At the MACE-MPA-0 (machine-learned potential) level, the (10-10) surface of wurtzite InSb (P63mc) (4.0 Å film) shows a surface energy of 0.33 J/m².

At the LDA level, the (11-20) rhombohedral Si3C surface (R3m) (thickness t = 5.1 Å) (remark: doubtful: it includes the strain energy of another functional's geometry) shows a surface energy of 1.36 J/m².

At the SevenNet-l3i5 (machine-learned potential) level, the (001) rutile GeO2 surface (P42/mnm) (thickness t = 4.3 Å) shows a surface energy of 2.05 J/m².

According to PBE+D3(BJ), the (100) tetragonal K4OI2 surface (I4/mmm) (thickness t = 13.4 Å) (remark: doubtful: it includes the strain energy of another functional's geometry) has a surface energy of 0.33 J/m².

At the r2SCAN level, the (010) alpha-Bi2Pd surface (C2/m) (thickness t = 6.4 Å) (remark: doubtful: it includes the strain energy of another functional's geometry) shows a surface energy of 0.60 J/m².

According to PET-OMAD-S (machine-learned potential), the (001) surface of HfP (Fm-3m) (13.1 Å film) has a surface energy of 0.80 J/m².

According to PBE, the (100) surface of D022-TiGa3 (I4/mmm) (9.5 Å film) has a surface energy of 1.42 J/m².

At the MEAM (force field) level, the (110) surface of Mn (Fm-3m) (13.5 Å film) shows a surface energy of 1.52 J/m².

At the PBE level, the (110) surface of CuNi (P4/mmm) (3.5 Å film) (remark: doubtful: it includes the strain energy of another functional's geometry) shows a surface energy of 1.85 J/m².

At the MACE-MPA-0+D3(BJ) (machine-learned potential) level, the (100) monoclinic Cu3In2AlO6 surface (C2/m) (thickness t = 14.3 Å) shows a surface energy of 1.92 J/m².

At the LDA level, the (010) orthorhombic SrSnS3 surface (Pnma) (thickness t = 3.9 Å) (remark: doubtful: it includes the strain energy of another functional's geometry) shows a surface energy of 0.48 J/m².

According to r2SCAN, the (100) tetragonal HfSiTe surface (P4/nmm) (thickness t = 3.7 Å) (remark: doubtful: it includes the strain energy of another functional's geometry) has a surface energy of 1.43 J/m².

According to PET-OMAD-S (machine-learned potential), the (010) orthorhombic Ca2GaSb surface (Amm2) (thickness t = 6.9 Å) has a surface energy of 0.75 J/m².

According to WC, the (110) tetragonal YScN2 surface (P4/mmm) (thickness t = 21.3 Å) (remark: doubtful: it includes the strain energy of another functional's geometry) has a surface energy of 1.14 J/m².

At the PBEsol level, the (001) tetragonal LaNbO4 surface (I41/a) (thickness t = 11.7 Å) shows a surface energy of 0.79 J/m².

At the PBE level, the (100) tetragonal HfTiO4 surface (P-421m) (thickness t = 9.4 Å) (remark: doubtful: it includes the strain energy of another functional's geometry) shows a surface energy of 0.92 J/m².